Relaxed structures from a DFT study of one impact of a neutral 50 eV Ar atom on Si(111), with one H on each top Si atom, after 5.2 exchanges per nm² of H for Cl; incident along the normal, on a line that passes 1.16 Å from Cl 2.0 Å above the top and 1.16 Å from Si 0.1 Å below the top

They can include metastable forms, forms that only their symmetry keeps from distorting, and reference structures, such as a clean host or a free molecule. Many lattices were held, and may come from another functional. Learned potentials proposed many of the starting structures, and made any amorphous part.

A slab after an impact (6 Cl, 12 H and 72 Si atoms), relaxed in r2SCAN with the first 27 atoms held:
90
Lattice="-5.7655 9.9861 0 -5.7655 -9.9861 0 0 0 27.7" pbc="T T F"
H -5.766 -5.548 2
H -7.687 -2.219 2
H -3.844 -2.219 2
H -9.609 1.11 2
H -5.766 1.11 2
H -1.922 1.11 2
H -7.687 4.438 2
H -3.844 4.438 2
H -5.766 7.767 2
Si -5.766 -5.548 3.496
Si -7.687 -2.219 3.496
Si -3.844 -2.219 3.496
Si -9.609 1.11 3.496
Si -5.766 1.11 3.496
Si -1.922 1.11 3.496
Si -7.687 4.438 3.496
Si -3.844 4.438 3.496
Si -5.766 7.767 3.496
Si -3.844 -6.657 4.28
Si -5.766 -3.329 4.28
Si -1.922 -3.329 4.28
Si -7.687 0 4.28
Si -3.844 0 4.28
Si 0 0 4.28
Si -5.766 3.329 4.28
Si -1.922 3.329 4.28
Si -3.844 6.657 4.28
Si -7.509 -2.117 6.025
Si -7.661 -6.652 6.644
Si -3.924 -0.017 6.607
Si -0.037 0.012 6.635
Si -5.67 3.336 6.623
Si -9.586 3.351 6.628
Si -7.678 6.644 6.631
Si -7.663 0.127 6.695
Si -3.87 6.654 6.678
Si -5.652 -3.36 6.757
Si -5.722 -7.75 7.404
Si -2.002 -1.126 7.363
Si -7.619 2.352 7.425
Si -9.629 -1.057 7.476
Si -3.784 2.183 7.468
Si -5.783 5.508 7.486
Si -7.679 -4.455 7.562
Si -3.757 -4.481 7.587
Si -5.774 -1.083 7.707
Si -5.649 -7.763 9.728
Si -2.068 -1.167 9.68
Si -7.608 2.186 9.736
Si -9.639 -1.085 9.843
Si -3.757 2.087 9.846
Si -5.788 5.483 9.837
Si -7.748 -4.446 9.976
Si -3.872 -4.443 9.974
Si -5.884 7.763 10.407
Si -1.72 0.999 10.47
Si -9.492 1.143 10.625
Si -5.728 1.071 10.647
Si -7.695 4.348 10.641
Si -3.902 4.321 10.647
Si -5.804 -5.619 10.686
Si -3.784 -2.262 10.961
Si -8.065 -2.334 11.072
Si -5.934 -1.17 11.436
Si -0.963 0.452 12.635
Si -6.182 8.062 12.695
Si -8.626 1.297 12.868
Si -4.962 1.371 12.872
Si -7.897 3.629 12.883
Si -9.625 -2.832 12.997
Si -3.965 4.755 12.983
Si -5.713 -5.91 13.058
Si -2.785 -2.565 13.138
Si -5.031 -8.157 13.528
Si -5.857 -0.515 13.725
Si -3.675 -4.785 13.781
Si -2.808 1.36 13.813
Si -7.895 -6.275 14.063
Si -5.98 4.261 14.133
Si -3.65 -0.771 14.561
H -6.364 5.64 14.596
Cl -8.782 -2.32 14.823
H -7.856 -5.829 15.482
Cl -5.346 -8.354 15.602
Cl -3.68 -4.936 15.85
Si -6.087 3.182 16.237
H -7.229 2.24 16.269
Cl -3.341 -1.354 16.525
Cl -4.427 2.116 16.817
Cl -6.385 4.602 17.689
